DFT (r2SCAN) run on Ca3Al2Sn2 in Immm finished: interband ε2 at 0.5 eV = 4.8, interband ε2 at 0.75 eV = 7.4, interband ε2 at 1 eV = 10, interband ε2 at 1.25 eV = 11, interband ε2 at 1.5 eV = 9.5, interband ε2 at 2 eV = 19
DFT (r2SCAN) run on hexagonal TaCoAs in P-62m, no. 189 finished: interband ε2 at 3 eV = 15, interband ε2 at 5 eV = 11
DFT (r2SCAN) run on CaYNi2Al4 in Amm2 finished: interband ε2 at 0.5 eV = 66, interband ε2 at 0.75 eV = 35, interband ε2 at 1 eV = 23, interband ε2 at 1.25 eV = 18, interband ε2 at 1.5 eV = 18, interband ε2 at 2 eV = 16
DFT (r2SCAN) run on orthorhombic Mg2Zn3 in Cmce, no. 64 finished: interband ε2 at 0.5 eV = 86, interband ε2 at 0.75 eV = 75, interband ε2 at 1 eV = 62, interband ε2 at 1.25 eV = 59, interband ε2 at 1.5 eV = 45, interband ε2 at 2 eV = 31
DFT (r2SCAN) run on monoclinic Ca4Pd2Ag5 in P2/m, no. 10 finished: interband ε2 at 0.5 eV = 37, interband ε2 at 0.75 eV = 25, interband ε2 at 1 eV = 16, interband ε2 at 1.25 eV = 17, interband ε2 at 1.5 eV = 15, interband ε2 at 2 eV = 11
DFT (r2SCAN) run on Sc5Ni4Ru in P4/mmm finished: interband ε2 at 3 eV = 12, interband ε2 at 5 eV = 12
DFT (r2SCAN) run on orthorhombic La2Pd3Si5 in Ibam, no. 72 finished: interband ε2 at 3 eV = 14, interband ε2 at 5 eV = 8.4
DFT (r2SCAN) run on Ag5Zn4Al in P4/mmm finished: interband ε2 at 3 eV = 12, interband ε2 at 5 eV = 2.7
DFT (r2SCAN) run on Co2PtS4 in Fd-3m finished: interband ε2 at 0.5 eV = 41, interband ε2 at 0.75 eV = 14, interband ε2 at 1 eV = 6.1, interband ε2 at 1.25 eV = 6.7, interband ε2 at 1.5 eV = 19, interband ε2 at 2 eV = 20
DFT (r2SCAN) run on Rh2AgZn3 in P4/mmm finished: interband ε2 at 3 eV = 9.9, interband ε2 at 5 eV = 6.5
DFT (r2SCAN) run on tetragonal Y4CoB14 in P4/mnc, no. 128 finished: interband ε2 at 3 eV = 8.5, interband ε2 at 5 eV = 7.7
DFT (r2SCAN) run on tetragonal Sc2Ni2Au in P4/mbm, no. 127 finished: interband ε2 at 3 eV = 14, interband ε2 at 5 eV = 7.2
DFT (r2SCAN) run on tetragonal RhHg2 in P4/mmm, no. 123 finished: interband ε2 at 0.5 eV = 73, interband ε2 at 0.75 eV = 27, interband ε2 at 1 eV = 12, interband ε2 at 1.25 eV = 8.8, interband ε2 at 1.5 eV = 8.3, interband ε2 at 2 eV = 6.7
DFT (r2SCAN) run on orthorhombic ScZrGe2 in Amm2, no. 38 finished: interband ε2 at 3 eV = 15, interband ε2 at 5 eV = 12
DFT (r2SCAN) run on tetragonal Ti3PtGa2 in P4/mmm, no. 123 finished: interband ε2 at 3 eV = 16, interband ε2 at 5 eV = 12
DFT (r2SCAN) run on tetragonal CeSbN in P4/nmm, no. 129 finished: interband ε2 at 0.5 eV = 37, interband ε2 at 0.75 eV = 40, interband ε2 at 1 eV = 42, interband ε2 at 1.25 eV = 23, interband ε2 at 1.5 eV = 18, interband ε2 at 2 eV = 19
DFT (r2SCAN) run on tetragonal Ru3AlGe2 in P4/mmm, no. 123 finished: interband ε2 at 0.5 eV = 22, interband ε2 at 0.75 eV = 7.2, interband ε2 at 1 eV = 3.5, interband ε2 at 1.25 eV = 2.6, interband ε2 at 1.5 eV = 3.7, interband ε2 at 2 eV = 10
DFT (r2SCAN) run on orthorhombic ScZr3Rh4 in Pmmm, no. 47 finished: interband ε2 at 3 eV = 10, interband ε2 at 5 eV = 13
DFT (r2SCAN) run on trigonal HfTi3As4 in P3m1, no. 156 finished: interband ε2 at 0.5 eV = 51, interband ε2 at 0.75 eV = 44, interband ε2 at 1 eV = 36, interband ε2 at 1.25 eV = 33, interband ε2 at 1.5 eV = 23, interband ε2 at 2 eV = 16
r2SCAN+rVV10 run on monoclinic Ag3ZrBr2Cl6 in C2/m, no. 12 finished: interband ε2 at 0.5 eV = 3.5, interband ε2 at 0.75 eV = 2.8, interband ε2 at 1 eV = 1.0, interband ε2 at 1.25 eV = 1.7, interband ε2 at 1.5 eV = 1.2, interband ε2 at 2 eV = 0.36
DFT (r2SCAN) run on TaCuGe2 in P4/nmm finished: interband ε2 at 0.5 eV = 35, interband ε2 at 0.75 eV = 41, interband ε2 at 1 eV = 26, interband ε2 at 1.25 eV = 21, interband ε2 at 1.5 eV = 29, interband ε2 at 2 eV = 29
DFT (r2SCAN) run on tetragonal Sr2MgIn8 in P4/mmm, no. 123 finished: interband ε2 at 0.5 eV = 133, interband ε2 at 0.75 eV = 76, interband ε2 at 1 eV = 56, interband ε2 at 1.25 eV = 40, interband ε2 at 1.5 eV = 26, interband ε2 at 2 eV = 14
DFT (r2SCAN) run on rhombohedral SrPd2Al in R-3m, no. 166 finished: interband ε2 at 3 eV = 6.5, interband ε2 at 5 eV = 3.5
DFT (r2SCAN) run on La2Ni3P4 in P-4m2 finished: interband ε2 at 3 eV = 11, interband ε2 at 5 eV = 8.6